1. zinc-blende gallium arsenide [F-43m]: HSE06 with spin-orbit coupling where it matters, averaged at 300 K, over all directions direction-averaged hole mass from HSE06 0.38 m_0 [lab value: hole mass 0.5 m_e (zinc blende)]
2. indium tin sulfide In$_{2}$SnS$_{4}$ [C2/m]: HSE06 with spin-orbit coupling where it matters, averaged at 300 K, over all directions direction-averaged hole mass from HSE06 0.37 m_0
3. AgIn$_{3}$As$_{2}$Te$_{2}$ [P-4m2]: HSE06 with spin-orbit coupling where it matters, averaged at 300 K, over all directions direction-averaged hole mass from HSE06 0.39 m_0
4. mercury cadmium selenide HgCd$_{3}$Se$_{4}$ [P-43m]: HSE06 with spin-orbit coupling where it matters, averaged at 300 K, over all directions direction-averaged hole mass from HSE06 0.67 m_0